trigonal Ga2In6Se5Te3 in #156, neutral vacancy on the indium sublattice (site 3 of 6), 48-atom supercell / rVV10 (remark: doubtful: the moment doesn't fit the electron count, so bands are partly filled on this k-mesh) / total spin magnetic moment of the cell 0.514 μ_B / maximum site-projected spin moment 0.038 μ_B